Within GFN1-xTB (tight binding), Ga3P2As (space group Imm2) (under uniaxial strain of +2.4% in the [001] direction) is found to have a strain energy per atom of 2.828 meV/atom and a σ (uniaxial, tension positive) of 1.681 GPa.
Within Stillinger-Weber (force field), Hg4S2SeTe (space group P3m1) is found to have a lowest q = 0 optical phonon frequency ν_opt (minus sign if imaginary) of 29.95 1/cm.
Within r²SCAN, HfZr2TiO8 (space group C222) ((001)-plane biaxial strain: +1%) is found to have an average electron effective mass of 0.97 m_e.
Within SevenNet-l3i5 (machine-learned potential), Hf2ZrTiO8 (space group P-42m) ((001)-plane biaxial strain: -1.5%) is found to have a strain energy per atom of 6.091 meV/atom and an average in-plane stress (σxx + σyy)/2 (tensile > 0) of -6.003 GPa.
InCuO (space group P2/c) (+4.5% uniaxial strain along [100]) was studied in vdW-DF-cx, where its DOS within ~0.4 eV of EF equals 0.243 states/eV per atom.
Within GGA-PBE, MgCo2O3 (space group P3m1) (remark: not the ground state) is found to have a lowest q = 0 optical phonon frequency ν_opt (minus sign if imaginary) of 74.21 1/cm.
Within MACE-MPA-0 (machine-learned potential), TaNb2CN2 (space group C2/m) is found to have a lowest q = 0 optical phonon frequency ν_opt (minus sign if imaginary) of -101.2 1/cm.
CoPt2NiSi2 (space group R3m) (at 5 GPa) was studied in SevenNet-0 (machine-learned potential) (remark: doubtful: it relaxed to a cell whose proportions differ from the given one's by over 8%), where its volume per atom equals 13.5 Å3/atom.
HgBe3S3Se (space group P3m1) was studied in AM05, where its calculated smallest valence-to-conduction band gap at the same k-point equals 1.272 eV.
Within r²SCAN, Nb2MoSi6 (space group C222) ((001)-plane biaxial strain: -2.25%) is found to have a DOS within ~0.2 eV of EF of 0.350 states/eV per atom, a strain energy per atom of 19.51 meV/atom and an average in-plane stress (σxx + σyy)/2 (tensile > 0) of -10.02 GPa.
Hf3V2 (space group P3m1) (in the Hf3Ta2 lattice) was studied in LDA, where its DOS within ~0.2 eV of EF equals 1.860 states/eV per atom and its largest single-site spin moment (m_max) equals 0.002 Bohr magnetons.
Within r²SCAN, LaTaO4 (space group P21/c) is found to have an average of the 6 shortest interatomic distances from the La site of 2.440 Å.
GeBi2Sb2S7 (space group P3m1) was studied in rev-vdW-DF2, where its enthalpy of formation equals -0.40 eV per atom.
GaAl2As3 (space group P3m1) was studied in r2SCANh, where its calculated electronic band gap equals 1.91 eV.
Sr2CuO2Br2 (space group I4/mmm) was studied in LDA (remark: doubtful: it includes the strain energy of another functional's geometry), where its enthalpy of formation equals -2.40 eV per atom.
A sheet of InTe (+2% biaxial strain in its plane) was studied in GGA-PBE, where its lowest q = 0 optical phonon frequency ν_opt (minus sign if imaginary) equals 31.06 1/cm.